DFT results

compound	symmetry	case	functional	remark	result
clean monoclinic HfO2(-111) slab	-	C atom (bonded to 2 H, C and Al; C-C 1.54 Å, C-Al 2.00 Å) of intact adsorbed AlEt3, 0.76 nm⁻² coverage	r2SCAN ΔSCF on r2SCAN+rVV10 geometries	not checked against measurements	C 1s binding energy shift relative to C bonded to 2 H, C and Al in gas-phase triethylaluminum -0.77 eV; initial-state part of the C 1s shift (relative to C bonded to 2 H, C and Al in gaseous AlEt3) 0.40 eV; final-state (screening) part of the C 1s shift (relative to C bonded to 2 H, C and Al in gaseous AlEt3) -1.17 eV
methylated a-SiO2 representing SiOCH, with surface densities of 2.8 nm⁻² for Si-CH3 and 1.4 nm⁻² for OH	-	inhibitor layer of 1,3-diisopropylimidazol-2-ylidene (bound by IiPr + H* → C9H17N2*), 1.45 nm² surface unit cell	optB88-vdW//r2SCAN+rVV10	r2SCAN+rVV10 missed its lab check on layers' densities and losses; one more molecule would fit; one patch of a glass that a learned potential made; the slab may have a lower form	reaction energy per molecule for raising the grafting density from 0 to 0.7 nm⁻² -1.92 eV; reaction energy per molecule for raising the grafting density from 0.7 to 1.4 nm⁻² -1.30 eV
reduced-density amorphous InGaZnO4 (ρ = 5.24 g cm⁻³)	-	O atom (bonded to 2 In and 1 Zn; 4.00 Å from the defect) at an O vacancy holding two H (charge +2; as one H on metal and a hydroxyl; the missing O was bonded to 2 Ga and 1 Zn; nearest metals Ga at 1.8 Å, Zn at 2.0 Å, Ga at 2.7 Å, Zn at 3.1 Å and Zn at 3.6 Å)	r²SCAN	not checked against measurements; a learned potential made the glass; without the cell's charged background, about 0.2 eV higher per unit of positive charge; with the core hole its sign may differ	O 1s binding energy shift in the initial-state approximation, relative to the O mean in the pristine film -0.34 eV; defect-induced initial-state shift in the O 1s binding energy of the same atom 0.10 eV
rutile titanium dioxide	-	tantalum-for-titanium substitution	r²SCAN	-	no. of unpaired electrons for defect charge +1 0.0; no. of unpaired electrons for defect charge 0 1
bare monoclinic ZrO2(-111)	-	Si atom (in SiH3; bonded to 3 H, and to 2 Zr of the surface) of reacted Si2H6 (split into SiH3 (on O) and SiH3 (on Zr)), coverage 0.75 per nm²	HSE06 ΔSCF on r2SCAN+rVV10 geometries	its lab check passed, but had no case like this; other products may be lower	BE(Si 2p3/2) relative to E_vac of the surface prior to adsorption (single-line experimental calibration) 104.28 eV
pristine Ru(0001)	-	reaction Hhfac → C5HF6O2* + H* (by C-H scission; Hhfac = hexafluoroacetylacetone (enol)), 1.01 nm² surface unit cell	RPBE//r2SCAN+rVV10	not checked against measurements	E(adsorbed products) − E(separated reactants) -0.01 eV
(0001) surface of β-Si3N4 with 6.0 OH and 6.0 NH groups per square nanometre	-	dicarbonyl(methylcyclopentadienyl)(nitrosyl)molybdenum adsorbed, 1.50 nm² surface unit cell	optB88-vdW//r2SCAN+rVV10	not checked against measurements; the slab has a lower form	molecular adsorption energy (negative if bound) -0.90 eV
tetragonal barium niobium oxide (Ba2Nb5O9)	P4/mmm	cell and coordinates from the r²SCAN meta-GGA	r²SCAN	-	ballistic conductance per unit area across the (001) plane 0.0731 ×10¹⁵ S/m²; ballistic conductance per unit area across the (100) plane 0.316 ×10¹⁵ S/m²; ballistic conductance per unit area across the (110) plane 0.291 ×10¹⁵ S/m²; ballistic conductance per unit area across the (101) plane 0.299 ×10¹⁵ S/m²; ballistic conductance per unit area across the (111) plane 0.285 ×10¹⁵ S/m²
single gas-phase pair of neutral Sc and Cr atoms	-	lowest state found, referenced to the free atoms	scalar-relativistic ωB97M-V	not checked against measurements	pair potential V(r) at r = 1.8 Å 0.878 eV; pair potential V(r) at r = 2 Å 0.431 eV
reaction Mo(N(CH3)2)4(g) + 4 H2O2(g) → Mo(s) + 8 CO(g) + 16 H2(g) + 2 N2(g)	-	-	ωB97M-V with measured sublimation enthalpies	this method missed its lab check	ΔrH(298 K) -4.13 eV
CH2C(N)NH adsorbed on Ni/Si-terminated NiSi(111)	-	-	rev-vdW-DF2	-	internal N-H bond length of the adsorbate 1.02 Å
Al on Te's site in free-standing monolayer 2H-MoTe2	-	-	HSE	not checked against measurements	formation energy when neutral (from fcc Al and solid Te) 2.24 eV
gas-phase reaction Ge(CF3)Cl3 → Ge(CF3)Cl2 + Cl	-	-	a collision-limit estimate on CCSD(T)//PBE0-D3(BJ)	not checked against measurements	log10 of the upper limit to the high-pressure-limit rate constant (s⁻¹) at 200 °C -24.5; log10 of the upper limit to the high-pressure-limit rate constant (s⁻¹) at 300 °C -17.1; log10 of the upper limit to the high-pressure-limit rate constant (s⁻¹) at 400 °C -12.0
bare Ir(111) surface	-	surface Ir atom (bonded to 9 Ir, and to Si of the adsorbate; level with the adsorbate-free surface's top heavy atom; one of 2 alike) beside the adsorbed product of the step SiH2Cl* → SiH2* + Cl* (earlier: SiH2Cl2 dissociates at its bond to Cl), 0.98 nm⁻² coverage	r2SCAN ΔSCF on r2SCAN+rVV10 geometries	its lab check passed, but had no case like this; one H had left the Si atom beforehand, which the equation doesn't show; the product may have lower forms	Ir 4f7/2 BE (vs. EF, one-point calibration to experiment) 60.37 eV; Ir 4f7/2 chemical shift referenced to the substrate's own Ir 4f7/2 line -0.44 eV; initial-state component of the Ir 4f7/2 binding energy shift with respect to the substrate line -0.57 eV; screening component of the substrate-referenced iridium 4f7/2 binding-energy shift 0.13 eV
H interstitial in amorphous In2O3	-	charge state -1, H bonded to In (1.85 Å), closest O 2.69 Å away from H	r²SCAN	a learned potential made the glass; this method's wavenumbers just missed their lab check	wavenumber of the stiffest harmonic H mode 1366 cm^-1; net charge on H by Bader partitioning -0.47 e
gas-phase ion-pair formation e⁻ + GaMeCl2 → GaMeCl⁺ + Cl⁻ + e⁻	-	-	B2GP-PLYP-D3(BJ)//ωB97X-D3(BJ)	not checked against measurements	thermochemical threshold at 0 K 7.79 eV
gas-phase protolysis Ti(N(CH3)2)4 + CH3OH → Ti(N(CH3)2)3(CH3O) + HN(CH3)2	-	-	ωB97X-D3(BJ)	-	distance between the Ti and N atoms of the reacting bond in the first reactant 1.90 Å; MBO(Ti–N) for the reacting bond in the first reactant 0.96; Hirshfeld charge q_Ti in reactant 1 0.51 e; separation between the H and O atoms of the second reactant's reacting bond 0.96 Å; H-O Mayer BO (reacting bond, reactant 2) 0.98
titanium-doped HfO2, antipolar orthorhombic phase (Pbca), dopant concentration 6.25% of cation sites	-	fully relaxed, single Hf30Ti2O64 SQS	GGA-PBEsol	not checked against measurements	calculated E_gap (counting any defect levels) 3.03 eV
acetylacetone (enol) adsorbed on hydroxylated α-Al2O3(0001), with 15.3 bridging OH per nm²	-	molecularly adsorbed at 0.73 per nm²	r2SCAN+rVV10	-	net QTAIM charge of the adsorbate 0.00 e; vacuum level shift ΔE_vac due to adsorption -0.05 eV
gaseous GaMe3(NMe3)⁺	-	doublet, cation of: trimethyl(trimethylamine)gallium	ωB97X-D3(BJ)	-	Hirshfeld atomic charge of Ga 0.50 e; least positive q_Hirshfeld on one Me ligand -0.08 e; highest Hirshfeld charge on any one methyl ligand 0.21 e; Hirshfeld charge on the trimethylamine ligand 0.46 e; Hirshfeld spin density on Ga 0.13; lowest net spin Nα − Nβ on one Me ligand (Hirshfeld partitioning) 0.05
gaseous SiOF2	-	name: difluorooxosilicon	ωB97X-D3(BJ)	-	harm. freq. (mode 1/6, ascending) 340 cm^-1; harm. freq. (mode 2/6, ascending) 350 cm^-1; harm. freq. (mode 3/6, ascending) 374 cm^-1; harm. freq. (mode 4/6, ascending) 840 cm^-1; harm. freq. (mode 5/6, ascending) 1001 cm^-1; harm. freq. (mode 6/6, ascending) 1351 cm^-1
4H-SiC	P63mc	N on C's site next to interstitial O, 4H polytype, charge 0, spin 1/2, on the quasi-cubic site of C, about Cs symmetry, nucleus: Si with 4 C at 1.88 to 1.89 Å, 2.71 Å from the atom with the most spin, mean of 2 alike	HSE	this charge is never the stable one; the isotropic part lacks core polarization	isotropic ²⁹Si hyperfine parameter A_iso -22.2 MHz; silicon-29 dipolar hyperfine coupling constant (A∥ − A_iso)/2 -0.81 MHz
TiN(100) (clean surface)	-	reaction CF3COOH → O2CCF3* + H* (with the H going to the surface's N), at a gas pressure of 10 Pa, in a 1.16 nm² simulation cell	transition-state theory on optB88-vdW//r2SCAN+rVV10	r2SCAN+rVV10 missed its lab check on sticking probabilities; no saddle was found; the product can fall back, so it assumes a further step that takes 1 s	log10 of net reaction events per site per second at 150 °C, disregarding competing reactions 4.4; log10 of net reaction events per site per second at 250 °C, disregarding competing reactions 4.0; log10 of net reaction events per site per second at 350 °C, disregarding competing reactions 1.3; log10 of net reaction events per site per second at 450 °C, disregarding competing reactions -0.7
amorphous In-Zn oxide (In:Zn = 1:3)	-	Zn atom (bonded to 5 O at 1.97 to 2.29 Å), defect-free, quenched sample 2	r²SCAN	such values missed their lab check; a learned potential made the glass; the sign means little, as η is near 1	C_Q(⁶⁷Zn) 28.7 MHz; EFG asymmetry parameter η 0.91
Si(111) with one H on each top Si atom	-	etch step (*Si)3SiCl + HCl(g) → (*Si)2SiCl2 + *SiH (HCl breaking the Si-Si back bond), surface unit cell of 1.15 nm²	HSE06-D3(BJ)//r2SCAN+rVV10	not checked against measurements; other bonds change too	reaction energy from the separated reactants to the product 0.26 eV
gas-phase electron-impact dissociative ionization CF3CHF + e⁻ → F⁺ + C2HF3 + 2e⁻	-	parent molecule: 1,2,2,2-tetrafluoroethyl radical	r2SCAN-D4//ωB97X-D3(BJ)	not checked against measurements	thermochemical threshold at 0 K 20.63 eV
O interstitial in 2:1:1 (In:Ga:Zn) amorphous In-Ga-Zn oxide	-	at a site where it rests at charge 0 as a peroxide ion, with O bonded to Zn at 2.06 Å, In at 2.18 Å, In at 2.40 Å, and O bonded to In at 2.16 Å, In at 2.19 Å, Zn at 2.28 Å	DD-PBE0	a learned potential made the glass; not checked against measurements, and a related check on crystals missed; one site in one model	(0/2-) level's depth below the conduction band minimum 1.16 eV; (0/2-) level relative to the valence band maximum 1.81 eV
gaseous Ta(vinyl)Cl4⁺	-	doublet, rearranged, cation of: tetrachloro(vinyl)tantalum	ωB97X-D3(BJ)	-	Hirshfeld atomic charge of Ta 0.64 e; least positive Hirshfeld partial charge among the chlorine atoms -0.02 e; most positive Cl net atomic charge by Hirshfeld partitioning 0.20 e; Hirshfeld spin density on Ta 0.42; lowest Hirshfeld spin population on a single Cl atom 0.03; max. Hirshfeld spin on any one Cl atom 0.09
ZrO2:Ce (Pca2₁, Ce on 6.25% of cation sites)	-	(001) film, in-plane biaxial strain -1%, a single quasi-random Zr30Ce2O64 configuration	r2SCAN+rVV10	-	average transverse effective charge Z*T of Ce 5.55 e; average transverse effective charge Z*T of Zr 5.41 e; average transverse effective charge Z*T of O -2.71 e
the reaction Ti(N(CH3)2)Cl2* → TiCl2* + N(CH3)2* on Si/Ti-terminated C54-TiSi2(131) (axes a < b < c)	-	-	harmonic transition-state theory on RPBE//rev-vdW-DF2	-	decadic logarithm of the forward rate coefficient in s⁻¹ at 200 °C -1.6; decadic logarithm of the forward rate coefficient in s⁻¹ at 300 °C 0.7; decadic logarithm of the forward rate coefficient in s⁻¹ at 400 °C 2.3; log10 of the reverse rate coefficient in s⁻¹ per surface site at 300 °C, for unit coverages of the reacting species 0.3
monoclinic HZO	Pc	oxygen divacancy, polar orthorhombic phase, Hf and Zr in alternate (001) planes, charge -1, spin 1/2, on the O site with 2 Hf and 2 Zr at a mean 2.19 Å and the O site with 2 Hf and 2 Zr at a mean 2.19 Å, about C1 symmetry, nucleus: O with 2 Zr at 2.02 to 2.19 Å and 1 Hf at 2.09 Å, 3.6 Å from the atom with the most spin	HSE	this charge is never the stable one	¹⁷O A-tensor eigenvalue of smallest magnitude -6.56 MHz; intermediate-magnitude principal value of the ¹⁷O hyperfine tensor -6.68 MHz; principal component of A(¹⁷O) with the largest absolute value -11.6 MHz; core-polarization contribution to the ¹⁷O isotropic hyperfine coupling constant 1.08 MHz
P42/nmc tetragonal Hf0.5Zr0.5O2, Al on 6.25% of cation sites, compensating O vacancies on 1.56% of O sites	-	coherent with the (111) plane of the polar phase at 0% biaxial strain, in its own most stable orientation, one SQS supercell (Hf15Zr15Al2O63)	HSE06 on r2SCAN+rVV10 geometries	not checked against measurements; the tetragonal cell is distorted, and is tetragonal only on average	offset of the highest occupied level from that of the polar Pca2_1 film, aligned at the anions -0.12 eV; conduction band minimum relative to that of the polar Pca21 film (aligned at the anions) 0.39 eV